First-principles data

Q: What does GGA-PBE give for CsAgS in Cmcm, no. 63?
A: The E_form is -0.7 eV atom⁻¹.